Computed values

Task: estimate the DFT (r2SCAN) result for Pd5Ag2Au2 intermetallic (No. 2).
Answer: elastic constant (C44) 52.2 GPa, elastic constant (C55) 54.2 GPa, elastic constant (C66) 41.2 GPa, elastic constant (C14) -5.3 GPa, elastic constant (C15) 6.7 GPa and elastic constant (C16) 20.0 GPa

Task: estimate the DFT (r2SCAN) result for barium magnesium tungsten nitride (Ba2MgWN4) (No. 59) (remark: elastically unstable).
Answer: elastic constant (C44) -27.4 GPa, elastic constant (C55) 44.6 GPa and elastic constant (C66) 51.0 GPa

Q: What does r2SCAN+rVV10 give for barium zinc phosphide (Ba3Zn2P4) (No. 12)?
A: The elastic constant (C11) is 111 GPa, the elastic constant (C12) is 30.6 GPa, the elastic constant (C13) is 22.2 GPa, the elastic constant (C22) is 86.7 GPa, the elastic constant (C23) is 38.1 GPa and the elastic constant (C33) is 90.2 GPa.

Q: What does DFT (r2SCAN) give for Ca4Mg3Ag intermetallic (No. 123)?
A: The elastic constant (C11) is 40.4 GPa, the elastic constant (C12) is 22.7 GPa, the elastic constant (C13) is 24.5 GPa, the elastic constant (C33) is 36.6 GPa, the elastic constant (C44) is 22.9 GPa and the elastic constant (C66) is 22.8 GPa.

Q: What does r2SCAN+rVV10 give for Cs2B12Br12 (No. 148)?
A: The elastic constant (C11) is 18.0 GPa, the elastic constant (C12) is 7.5 GPa, the elastic constant (C13) is 5.5 GPa, the elastic constant (C33) is 18.2 GPa, the elastic constant (C44) is 2.6 GPa and the elastic constant (C14) is 3.1 GPa.

Task: estimate the DFT (r2SCAN) result for KNaEuTaO5 (No. 129).
Answer: elastic constant (C11) 193 GPa, elastic constant (C12) 37.8 GPa, elastic constant (C13) 47.3 GPa, elastic constant (C33) 117 GPa, elastic constant (C44) 32.5 GPa and elastic constant (C66) 34.6 GPa

Task: estimate the DFT (r2SCAN) result for TaSb3O8 (Pc).
Answer: elastic constant (C11) 155 GPa, elastic constant (C12) 57.1 GPa, elastic constant (C13) 41.8 GPa, elastic constant (C22) 207 GPa, elastic constant (C23) 23.0 GPa and elastic constant (C33) 216 GPa

Task: estimate the DFT (r2SCAN) result for MgMn3Rh4 intermetallic (No. 47).
Answer: elastic constant (C11) 253 GPa, elastic constant (C12) 130 GPa, elastic constant (C13) 122 GPa, elastic constant (C22) 281 GPa, elastic constant (C23) 79.4 GPa and elastic constant (C33) 276 GPa

Q: What does r2SCAN+U+rVV10 give for MnSeO4·5H2O (P-1)?
A: The elastic constant (C45) is -1.3 GPa, the elastic constant (C46) is -1.8 GPa and the elastic constant (C56) is -0.3 GPa.

Q: What does r2SCAN+U give for chromium vanadium fluoride (CrVF6) (No. 148)?
A: The elastic constant (C11) is 81.9 GPa, the elastic constant (C12) is -13.8 GPa, the elastic constant (C13) is 36.7 GPa, the elastic constant (C33) is 120 GPa, the elastic constant (C44) is 67.9 GPa and the elastic constant (C14) is -32.1 GPa.

Q: What does DFT (r2SCAN) give for Ga2Se2S (Cc)?
A: The elastic constant (C44) is 25.1 GPa, the elastic constant (C55) is 24.0 GPa, the elastic constant (C66) is 18.4 GPa, the elastic constant (C15) is -2.1 GPa, the elastic constant (C25) is -1.0 GPa and the elastic constant (C35) is -2.3 GPa.

Task: estimate the DFT (r2SCAN) result for Y3CoGa3 (C2/m).
Answer: elastic constant (C44) 50.2 GPa, elastic constant (C55) 46.7 GPa, elastic constant (C66) 50.8 GPa, elastic constant (C15) -6.1 GPa, elastic constant (C25) 7.4 GPa and elastic constant (C35) -2.2 GPa

Task: estimate the r2SCAN+rVV10 result for gallium bismuth arsenide (Ga4BiAs3) (No. 38).
Answer: elastic constant (C11) 123 GPa, elastic constant (C12) 22.5 GPa, elastic constant (C13) 45.0 GPa, elastic constant (C22) 124 GPa, elastic constant (C23) 45.8 GPa and elastic constant (C33) 101 GPa

Q: What does r2SCAN+rVV10 give for HfSeS (No. 11)?
A: The elastic constant (C44) is 10.2 GPa, the elastic constant (C55) is 9.9 GPa, the elastic constant (C66) is 55.1 GPa, the elastic constant (C15) is 2.7 GPa, the elastic constant (C25) is -2.6 GPa and the elastic constant (C35) is 0.9 GPa.

Q: What does DFT (r2SCAN) give for Ti3Ru4Al intermetallic (No. 139)?
A: The elastic constant (C11) is 380 GPa, the elastic constant (C12) is 176 GPa, the elastic constant (C13) is 131 GPa, the elastic constant (C33) is 422 GPa, the elastic constant (C44) is 94.8 GPa and the elastic constant (C66) is 150 GPa.

Q: What does DFT (r2SCAN) give for Zr3CoNiIrAl3 (No. 174)?
A: The elastic constant (C11) is 242 GPa, the elastic constant (C12) is 81.5 GPa, the elastic constant (C13) is 139 GPa, the elastic constant (C33) is 176 GPa and the elastic constant (C44) is 106 GPa.

Q: What does DFT (r2SCAN) give for Sr4Au3Sn intermetallic (No. 25)?
A: The elastic constant (C11) is 47.4 GPa, the elastic constant (C12) is 35.1 GPa, the elastic constant (C13) is 28.0 GPa, the elastic constant (C22) is 62.7 GPa, the elastic constant (C23) is 27.7 GPa and the elastic constant (C33) is 65.0 GPa.

Q: What does DFT (r2SCAN) give for Ti4Co (I4/m)?
A: The elastic constant (C11) is 180 GPa, the elastic constant (C12) is 96.3 GPa, the elastic constant (C13) is 83.2 GPa, the elastic constant (C33) is 218 GPa, the elastic constant (C44) is 55.1 GPa and the elastic constant (C66) is 61.0 GPa.

Task: estimate the DFT (r2SCAN) result for HfTa3Mn8 intermetallic (No. 156).
Answer: elastic constant (C11) 235 GPa, elastic constant (C12) 25.4 GPa, elastic constant (C13) 30.1 GPa, elastic constant (C33) 256 GPa, elastic constant (C44) 98.2 GPa and elastic constant (C14) 1.7 GPa

Task: estimate the r2SCAN+rVV10 result for C20H24N2O10 (No. 2).
Answer: elastic constant (C24) 2.0 GPa, elastic constant (C25) -0.2 GPa, elastic constant (C26) 11.4 GPa, elastic constant (C34) 9.1 GPa, elastic constant (C35) 4.6 GPa and elastic constant (C36) 9.6 GPa

Task: estimate the DFT (r2SCAN) result for europium gold silicide (EuAu2Si2) (No. 139).
Answer: elastic constant (C11) 169 GPa, elastic constant (C12) 44.0 GPa, elastic constant (C13) 85.6 GPa, elastic constant (C33) 179 GPa, elastic constant (C44) 60.4 GPa and elastic constant (C66) 29.4 GPa

Q: What does r2SCAN+U give for zinc iron iridium oxide (Zn2FeIrO6) (No. 14)?
A: The elastic constant (C11) is 318 GPa, the elastic constant (C12) is 158 GPa, the elastic constant (C13) is 130 GPa, the elastic constant (C22) is 372 GPa, the elastic constant (C23) is 142 GPa and the elastic constant (C33) is 291 GPa.

Task: estimate the r2SCAN+U result for strontium chromium fluoride (SrCrF5) (No. 19).
Answer: elastic constant (C44) 18.4 GPa, elastic constant (C55) 36.8 GPa and elastic constant (C66) 26.4 GPa

Q: What does DFT (r2SCAN) give for calcium yttrium zinc silicide (CaY2Zn4Si4) (No. 71)?
A: The elastic constant (C11) is 124 GPa, the elastic constant (C12) is 48.8 GPa, the elastic constant (C13) is 46.6 GPa, the elastic constant (C22) is 179 GPa, the elastic constant (C23) is 51.5 GPa and the elastic constant (C33) is 192 GPa.